First-principles data

## clean Si(001)-2×1, reaction PH3(g) → PH2* + H* (dissociative adsorption; PH2 goes to the Si atom and H to the Sn atom) at the two atoms of one dimer (bare Si and bare Sn), 2.36 nm² cell
transition-state theory on rev-vdW-DF2//r2SCAN+rVV10 results
remark: r2SCAN+rVV10 missed its lab check on barriers
log10 of the reaction rate per free site in s⁻¹ from the gas at 1 Torr and 400 °C: 2.8
log10 of the reaction rate per free site in s⁻¹ from the gas at 1 Torr and 600 °C: 2.7
log10 of the reaction rate per free site in s⁻¹ from the gas at 1 Torr and 800 °C: 2.7
log10 of the reaction rate per free site in s⁻¹ from the gas at 1 Torr and 1000 °C: 2.7
log k (base 10, s⁻¹) referenced to the adsorbed state, T = 400 °C: 4.8
log k (base 10, s⁻¹) referenced to the adsorbed state, T = 600 °C: 6.6

## H$_{2}$O_ad + O_ad → 2 OH_ad on the mixed Al–Co termination of CoAl(110)
RPBE//rev-vdW-DF2 results
remark: a lower minimum lies just before the saddle
E$_{act}$ vs. separately adsorbed reactants: 0.04 eV

## Al_Zr in ZrSi$_{2}$(021) (Si-terminated, site depth 4.3 Å), axes c < a < b
rev-vdW-DF2 results
remark: this method missed its lab check on pure metals; reference state: metastable, as a structure with a displaced host atom lies lower
segregation energy E$_{seg}$ with respect to the same type of site at a depth of 4.6 Å (negative if this site is favoured): 0.10 eV

## amorphous Ga$_{2}$O$_{3}$, metal with a share of the trapped electrons at an O vacancy holding one H (charge -1; with two electrons trapped on metals)
HSE06 ΔSCF on r2SCAN geometries results
remark: not checked against measurements; a learned potential made the glass; some sites include a lasting rearrangement of the glass; most sites are probably less stable than at charge +1
Ga 2p XPS BE shift variability between sites where the probed atom is Ga (1 SD, n = 22): 0.32 eV

## interstitial O$_{2}$ in amorphous In-Ga-O (In:Ga = 3:1), at a site beside a void where it rests at charge 0 as a triplet O2 molecule, with O bonded to In at 2.57 Å, and O bonded to In at 2.47 Å
HSE06 (relaxed in HSE06) results
remark: a learned potential made the glass; not checked against measurements, and a related check on crystals missed; one site in one model
effective correlation energy U_eff: 0.22 eV

## gas-phase dissociative electron attachment e⁻ + AsCl2(NEtMe) → AsCl2⁻ + NEtMe
B2GP-PLYP-D3(BJ)//ωB97X-D3(BJ) results
remark: not checked against measurements; a ground state's spin is unsure
thermodynamic threshold energy at 0 K: 0.89 eV

## lone W ad-atom on Mo(100)
GGA-PBEsol results
nearest-neighbor Mo distance at the lowest-energy site: 2.52 angstrom
perpendicular height over the clean surface's highest atom, in the most favorable site: 1.40 angstrom
Bader charge at the most stable site: -0.31 e
adatom local spin magnetic moment, magnitude, by Hirshfeld analysis at the energetically most favourable site: 0.00 μ_B

## elementary step CHCHCHC* + * → CCHCHC* + H* on Ru(0001)
r2SCAN+rVV10//rev-vdW-DF2 results
remark: the same calculation in rev-vdW-DF2 missed its lab check
forward activation barrier from the adsorbed reactant: 0.32 eV